formula & space group & case & theory & remark & result \\
\hline
clean (100) surface of silicon with p(2×2) ordering of buckled dimers & - & N atom (bonded to 2 C and Sn, and to Si of the surface) of intact adsorbed Sn(NMe2)4, 0.85 nm⁻² coverage & r2SCAN on r2SCAN+rVV10 geometries & at best metastable, as a reacted form is lower & ground-state Bader charge of N -1.41 e; final-state partial charge on N from Bader analysis, including the charge of the core hole -1.28 e; Bader electrons gained by the adsorbate upon core-hole creation (overestimates the charge transfer) 0.26 \\
reaction Mo((CH3)3CN)2(N(CH3)2)2(g) + 2 SiH3CH3(g) → MoSi2(s) + 2 CH3C(CH2)CH3(g) + 2 CH3NCH2(g) + 2 HCN(g) + 7 H2(g) & - & - & r2SCAN+rVV10//rev-vdW-DF2 & this method missed its lab check, putting depositions too far uphill & electronic energy change of the reaction, ΔE 7.20 eV; reaction Gibbs energy at 200 °C with all gaseous species at partial pressures of 1 bar -0.44 eV; reaction Gibbs energy at 300 °C with all gaseous species at partial pressures of 1 bar -1.77 eV; reaction Gibbs energy at 400 °C with all gaseous species at partial pressures of 1 bar -3.11 eV \\
a free-standing (111) film of 3 cation layers cut from polar orthorhombic (Pca21) HfO2 & - & polar axis c, with 4 H2O taken up on each face and 1 × (H⁺ taken off on the positive face and H⁺ added on the negative face) per 45 Å² cell & r2SCAN+rVV10 & not checked against measurements & ⟨d$_{M}$–O⟩ for μ_3-O at the positive polar surface 2.12 Å; average Bader charge on O atoms bonded to 3 cations at the positively polarized surface -1.31 e; ⟨d$_{M}$–O⟩ for μ_4-O at the positive polar surface 2.17 Å; average Bader charge on O atoms bonded to 4 cations at the positively polarized surface -1.33 e; d$_{avg}$(OH–cation) for 1-coordinate OH at the positive polar surface 2.10 Å; mean q$_{Bader}$ of OH bound to 1 cation (P+ surface) -0.68 e \\
gas-phase dissociative ionization e⁻ + SeCl(OiPr) → Se(OiPr) + Cl⁺ + 2 e⁻ & - & - & PBE0-D3(BJ)//ωB97X-D3(BJ) & not checked against measurements & thermochemical threshold E$_{th}$(0 K) 15.64 eV \\
SnO2 (P42/mnm) with As on 6.25% of the Sn sites (1.7×10²¹ cm⁻³) & - & periodic array of neutral dopants, at the undoped r2SCAN lattice, no spin-orbit coupling & HSE06 on r2SCAN geometries & not checked against measurements & E$_{F}$ − E$_{C}$ (undoped host with the same number of electrons in jellium) 1.672 eV \\
AlN(0001) with θ(NH$_{2}$) = 0.75 and θ(NH$_{3}$) = 0.25 per top-layer Al atom & - & (dimethylamino)trimethylsilane adsorbed, supercell area of 1.00 nm² & r2SCAN+rVV10 & not checked against measurements; the polar slab has an unscreened field & energy of molecular adsorption, with negative values meaning bound -0.62 eV \\
the Σ61 (11 1 0)[001] symmetric tilt grain boundary in bcc Mo & - & - & DFT-PBEsol & not checked against measurements; may depend on the cell's size & separation work 5.84 J m-2 \\
an interstitial O2 molecule in amorphous In-Ga-Zn oxide (In:Ga:Zn = 3:1:2) & - & mean over sites beside voids & HISS & a learned potential made the glass; not checked against measurements, and a related check on crystals missed & effective correlation energy U 0.23 eV \\
SiI adsorbed on Si-terminated IrSi(011) (axes b < a < c) & - & - & rev-vdW-DF2 & an adsorbate has partly split; some starts fell apart, so it may be short-lived & net Bader charge of the adsorbate 0.46 e; change in work function due to adsorption of one adsorbate per 1.57 nm² 0.00 eV; upper end of the adsorbate's harmonic vibrational spectrum 336 cm^-1 \\
reaction CCHC* → CHC* + C* on Ru(0001) precovered with 3.9 CO per nm² & - & A = 1.02 nm² & r2SCAN+rVV10//rev-vdW-DF2 & not checked against measurements & reaction energy relative to isolated adsorbed species, without coadsorbate interactions -0.29 eV \\
neutral H atom interacting with a neutral Co atom in vacuum & - & lowest-energy state found, with respect to the isolated atoms & scalar-relativistic MP2 & not checked against measurements & interaction energy at a separation of 0.05 Å 5398.0 eV; interaction energy at a separation of 0.07 Å 3411.9 eV; interaction energy at a separation of 0.1 Å 2017.3 eV; interaction energy at a separation of 0.125 Å 1422.1 eV; interaction energy at a separation of 0.15 Å 1053.3 eV; interaction energy at a separation of 0.2 Å 627.5 eV \\
SnRhZr & P$\bar{6}$2c & relaxed using the r2SCAN functional & DFT (r2SCAN) & - & product of bulk resistivity and electron mean free path for current along a, with constant mean free path 99.7 ×10⁻¹⁶ Ω m²; (ρ₀λ)_c, constant mean free path 15.4 ×10⁻¹⁶ Ω m²; ρλ (constant λ, from direction-averaged σ) 35.3 ×10⁻¹⁶ Ω m² \\
parallel bilayer of BN midway between Ab Bc and Ab Ca stacking & - & strain: +4% biaxial, stacking order: bottom → top, anions: uppercase & optB86b-vdW & not checked against measurements; sensitive to the choice of valence shells & energy relative to Ab Bc stacking 5.30 meV per unit cell; d$_{int}$ (distance between the layers' facing atomic planes) 3.310 Å \\
CF3COOH adsorbed on bare Cu2O(111) & - & coverage 0.81 per nm², reacted: split into C2O2F3 (on Cu) and H (on O), 1 O-H bond opened & ωB97M-V//r2SCAN+rVV10 & not checked against measurements; other products may be lower & adsorption energy of the reacted state relative to the gas-phase molecule (negative if exothermic) -1.87 eV \\
amorphous SiO$_{2}$ with 4.1×10¹⁴ OH/cm² & - & bis(ethylcyclopentadienyl)ruthenium adsorbed on a full inhibitor layer of pivalic acid (bound by tBuCOOH + OH* → C5H9O2* + H2O; 2.8 per nm²), less one molecule per cell,, in-plane cell area 1.45 nm², pressure of the gas 10 Pa & transition-state theory on HSE06-D3(BJ)//r2SCAN+rVV10 & not checked against measurements; one patch of a glass that a learned potential made; the slab has a lower form; with estimated vibrations & log10 θ$_{eq}$ of the intact molecule at 250 °C, neglecting reactions -5.4 \\
acetic acid on clean Al(111) & - & molecular adsorbate, areal density 0.91 nm⁻² & r2SCAN+rVV10 & - & adsorption-induced deformation energy of the surface 0.25 eV; adsorbate deformation energy 3.69 eV; interaction term of the adsorption energy, with adsorbate and surface in their deformed geometries -4.87 eV; nonlocal vdW term of the adsorption energy -0.25 eV \\
amorphous InGaZnO_x (In/Ga/Zn molar ratio 1/1/2) & - & metal with the most spin at an O vacancy (charge +1) & LAK on r2SCAN geometries & not checked against measurements; a learned potential made the glass; the isotropic part lacks core polarization; such forms are almost never the stable ones; most sites may ionize in a larger cell & isotropic ⁶⁷Zn hyperfine coupling (mean over 4 sites where that is Zn) 278 MHz; isotropic ⁶⁷Zn hyperfine coupling (lowest of 4 sites where that is Zn) 206 MHz; isotropic ⁶⁷Zn hyperfine coupling (highest of 4 sites where that is Zn) 362 MHz; scatter (1σ) of the isotropic ⁶⁷Zn hyperfine coupling (over 4 sites where that is Zn) 68 MHz \\
(101)-oriented TiO$_{2}$/SnO$_{2}$ superlattice in the rutile structure & - & 1/1 periodicity in cation planes, stress-free cell of Pc symmetry, with a, b and c following the ideal rutile axes & DFT-PBEsol & not checked against measurements; undoped rutile TiO2 comes out much too soft & polar displacement parallel to a averaged over titanium sites 0.130 Å; b component of the average Ti polar displacement 0.000 Å; mean Ti polar displacement along the c axis 0.061 Å \\
Rh & Fm-3m & A step (close-packed, with a square microfacet) on the (111) surface, unreconstructed, one layer high & RPBE on rescaled PBEsol geometries & not checked against measurements; not resolved from the numerical error & prefactor A of the repulsive energy per unit length A/w² between steps a distance w apart 194 meV Å \\
gas-phase reaction AsH → As + H & - & - & ωB97M-V//PBE0-D3(BJ) & - & BDE at 298 K 273.7 kJ mol⁻¹; reaction Gibbs free energy at 298 K and 1 bar 250 kJ mol⁻¹; reaction Gibbs free energy at 500 K and 1 bar 233 kJ mol⁻¹; reaction Gibbs free energy at 700 K and 1 bar 215 kJ mol⁻¹ \\
amorphous InGaZnO_x (In/Ga/Zn molar ratio 1/1/4) & - & O atom (bonded to 2 In and 2 Zn at 2.01 to 2.18 Å), pristine structure from quench run 2 & DFT (r2SCAN) & such values missed their lab check; a learned potential made the glass & ¹⁷O C_Q -2.89 MHz; EFG tensor asymmetry 0.34 \\
the gas-phase dissociative ionization e⁻ + SiOClBr → SiClBr + O⁺ + 2 e⁻ & - & - & PBE0-D3(BJ)//ωB97X-D3(BJ) & not checked against measurements & thermochemical threshold E$_{th}$(0 K) 19.15 eV \\
initially unpassivated iridium (111) surface with fluorine adsorbed to an areal density of 7.9 atoms/nm² & - & reaction HF(g) → F(surface) + 1/2 H2(g), cell area 0.76 nm² & rev-vdW-DF2//r2SCAN+rVV10 & r2SCAN+rVV10 missed its lab check & average reaction energy from zero to this coverage 0.30 eV \\
bare Cu(100) & - & aniline adsorbed, 1.01 nm² cell & optB88-vdW//r2SCAN+rVV10 & not checked against measurements & energy of molecular adsorption, with negative values meaning bound -0.91 eV \\
β-Si3N4(0001) with 6.0 NH2 and 6.0 NH per nm² & - & band of the bend of NH bonded to two Si (the higher in wavenumber of 2 such; 3 modes per cell) at the reacting site after the step N-H* + SiH2I2 → N-SiH2I* + HI, 1.5 nm² cell & r2SCAN+rVV10 & such values missed their lab check in r2SCAN+rVV10; the product may have lower forms & harmonic band position averaged over modes with intensities as weights 1203 cm^-1; harmonic frequency with H replaced by D 1023 cm^-1 \\
phenol adsorbed on fluorinated α-Al2O3(0001), with 15.3 bridging F per nm² & - & molecular adsorbate, areal density 0.73 nm⁻² & r2SCAN+rVV10 & - & net Bader charge of the adsorbate 0.04 e; vacuum level shift ΔE$_{vac}$ due to adsorption 0.01 eV \\
F on O's site in amorphous InGaZnO4 (cooled at 270 K/ps) & - & - & DFT (r2SCAN) & a learned potential made the glass; not checked against measurements; some of its traps are shallow in r2SCAN, and may ionise in a larger cell & standard deviation over sites of the Fermi level at which charge states +1 and -1 have equal formation energy 0.25 eV \\
HfO$_{2}$ (polar orthorhombic, Pca2_1) co-doped with Y on 6.25% and Sc on 6.25% of cation sites, with charge-compensating vacancies on 3.12% of the O sublattice & - & unstressed, disorder represented by a single Hf$_{28}$Y$_{2}$Sc$_{2}$O$_{62}$ quasirandom cell & DFT (LDA) & not checked against measurements & lattice parameter a 5.181 Å; b-axis length 4.991 Å; lattice constant c 5.038 Å \\
gas-phase ion-pair formation e⁻ + ZnMe2(NH3) → ZnMe(NH3)⁺ + CH3⁻ + e⁻ & - & - & ωB97M-V//ωB97X-D3(BJ) & not checked against measurements & thermochemical threshold E$_{th}$(0 K) 8.10 eV \\
AlHF(a) → AlH(a) + F(a) on CoAl(110)-Al/Co & - & - & optB88-vdW//rev-vdW-DF2 & this method puts whole depositions too far uphill & reaction energy relative to isolated adsorbed species, without coadsorbate interactions 1.35 eV \\
β-gallium oxide & C2/m & arsenic atom occupying an oxygen lattice site, 4-fold Ga-coordinated O site, mean distance 2.01 Å, total magnetic moment 0 μB for q = +3 and 1 μB for q = +2, metastable configuration for q = +2 & DD-r2SCAN & it has rearranged away from the named sites; one charge is never the lowest (negative U); the host also self-traps holes; such values missed their lab check & photon energy of vertical emission on hole capture at charge +2, if radiative 2.11 eV \\
HfSiO4 & I41/amd & vacancy of Si next to interstitial H, charge -3, C1 but nearly Cs symmetry, atom: the defect's H, with 1 O as neighbours & DFT (r2SCAN) & - & H···O distance to the nearest acceptor that the O–H bond points toward 2.01 Å; D···A distance (O–H···O, nearest acceptor faced by the bond) 2.87 Å; O-H···O angle to the nearest acceptor that the O-H bond points toward 145 degrees \\